{"compound": "amorphous In-Ga-Zn-O (In:Ga:Zn = 2:3:1)", "system": "O atom (bonded to 2 In and 1 Ga; to 3 In and 1 Ga without the defect; 3.43 Å from the defect) at interstitial H (charge -1; as a hydroxyl; nearest metals In at 2.6 Å, Ga at 2.6 Å, In at 2.7 Å, Ga at 2.8 Å and In at 2.8 Å)", "method": "r2SCAN meta-GGA", "remark": "not checked against measurements; a learned potential made the glass; metals trap two of the electrons, and in HSE06 such forms are almost never as stable as charge +1; includes a lasting rearrangement of the glass; without the cell's charged background, about 0.2 eV higher per unit of positive charge; with the core hole its sign may differ", "initial-state O 1s binding-energy shift (relative to its element's mean in the defect-free film) [eV]": -0.65, "initial-state O 1s binding-energy shift (relative to the same atom without the defect) [eV]": -0.26}
{"compound": "Ni at the coincidence interface of Rh(111) with two sheets of graphene", "system": "one solute atom per 0.81 nm², matched at 13:16 surface cells, rotated by 13.9°, graphene strained by -1.6% and -1.6%", "method": "rev-vdW-DF2", "remark": "not checked against measurements; an idealized interface, with no sites tried inside the graphene", "segregation energy from a substitutional site in bulk Rh (negative if bound) (most stable site) [eV]": -0.07}